DFT results

formula; symmetry; system; functional; remark; result
SrCaSb; No. 139; Si_{Sb} defect, 1-in-10 replacement; MVS; -; "net spin moment of the cell 1.001 μB; largest spin moment on one atom 0.009 μB"
CdZn₅S₄Se₂; No. 6; Bi_{Se} defect (site 1 of 2), 1-in-4 replacement; GGA-PBEsol; doubtful; "net spin moment of the cell 0.107 μB; largest spin moment on one atom 0.025 μB"
W2Se3Te; P-6m2; neutral W vacancy (site 3 of 3), 36-atom cell; rVV10; doubtful; "net spin moment of the cell 0.343 μB; largest spin moment on one atom 0.064 μB"
In₅GaTeSe₅; No. 156; Ge_{Ga} defect, 1-in-4 replacement; HSE06+D3(BJ); doubtful; "net spin moment of the cell 0.500 μB; largest spin moment on one atom 0.092 μB"
ZnMoO₄; No. 13; Sb_{Mo} defect, 1-in-4 replacement; r2SCAN+D3(BJ); -; "net spin moment of the cell 1 μB; largest spin moment on one atom 0.203 μB"
Na₃MgHP₂O₈; No. 2; Vac_{P}× defect, supercell of 45 atoms; r²SCAN; -; "net spin moment of the cell 1 μB; largest spin moment on one atom 0.841 μB"
W₃S₄Te₂; No. 8; Bi_{Te} defect (site 1 of 2), 1-in-6 replacement; vdW-DF; doubtful: the moment doesn't fit the electron count, so bands are partly filled on this k-mesh; "net spin moment of the cell 0.852 μB; largest spin moment on one atom 0.168 μB"
Mg₂SeTe; No. 8; Ga_{Mg} defect (site 4 of 4), 1-in-16 replacement; GGA-PBEsol; doubtful: it relaxed to a cell whose proportions differ from the given one's by over 8%; "net spin moment of the cell 0.889 μB; largest spin moment on one atom 0.211 μB"
Ba2MgGe2O7; P-421m; Cl substituting for O (next to 1 Ge), 1 in 14; AM05; -; "net spin moment of the cell 0.972 μB; largest spin moment on one atom 0.259 μB"
CaCoCuGe₂; No. 119; Ge_{Co}× defect, supercell of 25 atoms; vdW-DF-cx; doubtful; net spin moment of the cell 1.178 μB
Sn6GeSi5; P3m1; neutral Sn vacancy (site 3 of 6), 36-atom cell; r²SCAN; doubtful; "net spin moment of the cell 0.105 μB; largest spin moment on one atom 0.011 μB"
CsO; No. 64; P_{O} defect, 1-in-16 replacement; r²SCAN; -; "net spin moment of the cell 1 μB; largest spin moment on one atom 0.172 μB"
BaO₃; No. 41; P_{O} defect (5-fold site), 8.33% P doping; r²SCAN; -; "net spin moment of the cell 1 μB; largest spin moment on one atom 0.116 μB"
K₂UO₄; No. 65; Nb_{U} defect, 12.5% Nb doping; r²SCAN; -; "net spin moment of the cell 1 μB; largest spin moment on one atom 0.206 μB"
NaAg₂SbBr₆; No. 146; Vac_{Ag}× defect (site 2 of 2), supercell of 30 atoms; r2SCAN+D3(BJ)-ATM; doubtful: the moment doesn't fit the electron count, so bands are partly filled on this k-mesh; "net spin moment of the cell 0.781 μB; largest spin moment on one atom 0.087 μB"
In₃GaN₄; No. 115; Nᵢ× defect, supercell of 32 atoms; GGA-PBEsol; doubtful: the moment doesn't fit the electron count, so bands are partly filled on this k-mesh; "net spin moment of the cell 1.222 μB; largest spin moment on one atom 0.275 μB"